an O vacancy in amorphous Ga-Zn oxide (Ga:Zn = 5:1), 174-atom sample no. 3; HSE06 (relaxed in HSE06) + transition-state theory with r2SCAN prefactors (remark: a learned potential made the glass; not checked against measurements; corrected for the glass's own relaxation); log₁₀(D / cm² s⁻¹) at 100 °C for E_F = E_CBM, including trapping at q = 0: -29.5; log₁₀(D / cm² s⁻¹) at 200 °C for E_F = E_CBM, including trapping at q = 0: -23.2; log₁₀(D / cm² s⁻¹) at 300 °C for E_F = E_CBM, including trapping at q = 0: -19.1; log₁₀(D / cm² s⁻¹) at 400 °C for E_F = E_CBM, including trapping at q = 0: -16.2
antipolar orthorhombic (Pbca) Hf0.5Zr0.5O2 with Co on 6.25% of the cation sites and compensating vacancies on 3.12% of the O sites, stress-free, one quasi-random Hf15Zr15Co2O62 cell; DFT-PBEsol (remark: not checked against measurements); smallest of the three pseudocubic lattice parameters: 4.996 Å; intermediate axis length of the pseudocubic unit cell: 5.075 Å; longest pseudocubic lattice parameter: 5.220 Å
short-circuited thin-film capacitor of (001)-oriented P4mm PbTiO3 contacted by the RuO2 planes of two SrRuO3(001) electrodes, 9 cation planes thick, ending in PbO, cubic perovskite SrRuO3 strained to fit the film, abrupt single-domain model, planes counted from the interface that the polarization points away from; r2SCAN+rVV10 (remark: not checked against measurements); polar cation–anion off-centring along the film normal in cation layer 7: 0.12 Å; polar cation–anion off-centring along the film normal in cation layer 8: 0.11 Å; polar cation–anion off-centring along the film normal in cation layer 9: 0.13 Å
orthorhombic nickel monosilicide (Pnma, orthorhombic), W impurity, rich limits set by the pure elements or spontaneous vacancies, ignoring other compounds; DFT-r2SCAN (remark: this method missed its lab check); activation energy for Ni-vacancy-mediated diffusion at equilibrium under Ni-rich conditions, referenced to the most stable site: 4.17 eV; Si-rich equilibrium activation enthalpy of diffusion via V_Ni, with its most stable site as the zero of energy: 3.22 eV
low-density non-crystalline SiO2, one CO2 molecule, at one cell's lowest site, centred 3.18 Å from the nearest atom of the undisturbed glass, closest contact O to O 2.97 Å; r2SCAN on r2SCAN+rVV10 geometries (remark: not checked against measurements; the glass is a bond-switching model); binding energy of the dissolved species in the host (free gas as zero, negative if bound): -0.21 eV
Cl-terminated Si(100)-(2×1), one Cl per surface dimer atom, reaction Cl* + aniline → NHPh* + HCl, 1.18 nm² cell, gas at 10 Pa; transition-state theory on HSE06-D3(BJ)//r2SCAN+rVV10 (remark: r2SCAN+rVV10 missed its lab check on sticking probabilities; the saddle may be that of another motion); Arrhenius E_a of the reaction from the adsorbed state at 250 °C: 0.75 eV; log10 of the forward rate constant from the adsorbed state (s⁻¹) at 250 °C: 3.8; log10(k_rev/s⁻¹) at 250 °C: 6.9; log10 of the reactive uptake coefficient at 250 °C: -9.6
amorphous 2:2:1 indium-gallium-zinc oxide, H atom (of a hydroxyl; nearest O at 0.970 and 2.11 Å; its O has Zn at 2.04 Å (which has 5 O), In at 2.23 Å (6 O), In at 2.38 Å (7 O)) at interstitial H (charge +1; as a hydroxyl; nearest metals In at 2.5 Å, In at 2.7 Å, In at 2.7 Å, In at 2.7 Å and Zn at 2.7 Å); DFT-r2SCAN (remark: such values missed their lab check, which had only other elements; a learned potential made the glass; includes a lasting rearrangement of the glass); C_Q(²H): 0.278 MHz; EFG asymmetry parameter η: 0.05
InGaZnO4 in a low-density amorphous state at 5.53 g/cm³, O vacancy (charge +1; the missing O was bonded to 3 In; nearest metals In at 1.9 Å, In at 2.0 Å, In at 2.6 Å, Ga at 2.9 Å and In at 3.1 Å); DFT-HSE06 (remark: not checked against measurements; a learned potential made the glass); ΔE vs. the mean of the q+1 and q−1 charge states (state q never stable if ΔE > 0): 0.38 eV
Cr + Hg system (two neutral atoms in free space), lowest electronic state found, relative to the separate atoms; scalar-relativistic r2SCAN (remark: not checked against measurements); interatomic potential at 0.3 Å: 10601.7 eV; interatomic potential at 0.35 Å: 7054.9 eV; interatomic potential at 0.4 Å: 4805.3 eV; interatomic potential at 0.45 Å: 3382.9 eV; interatomic potential at 0.5 Å: 2451.2 eV; interatomic potential at 0.6 Å: 1346.6 eV
C solute at the Σ19(116)[1-10] symmetric tilt GB in bcc Mo, interstitial, 3.27 solute atoms per nm²; LAK + Landauer transport (remark: the same calculation in r2SCAN missed its lab check on pure metals' clean boundaries; may not be converged); segregation-induced change in GB specific resistance: 0.056 fΩ m²; area-normalized resistance: 0.952 fΩ m²; R̄: 53.2 %; Landauer–Büttiker conductance per unit area: 0.5590 ×10¹⁵ S/m²
a 4-atom Ru cluster on bare GaN(10-10), lowest form found, unreacted with the surface; HSE06+D3(BJ)//r2SCAN+rVV10 (remark: the same calculation in r2SCAN+rVV10 missed its lab check; a larger cell may hold a lower, longer shape; the program warned about an electronic state); island binding energy per atom with respect to well-separated adatoms (> 0 if bound): 1.02 eV; mean adsorption energy per atom relative to free atoms (positive = exothermic): 3.78 eV; fragmentation energy into adsorbed clusters of 2 and 2 atoms: 0.46 eV
bare α-Al2O3(0001), etch step *OH + *OH → *O + H2O(g) (H2O forming from OH and a neighbouring OH; once the site has reacted with 2 HCl), 1.37 nm² cell; HSE06-D3(BJ)//r2SCAN+rVV10 (remark: not checked against measurements; the initial surface may have a lower form); net reaction energy after product desorption: 2.81 eV; energy change of the surface reaction up to the adsorbed products, without desorption: 1.47 eV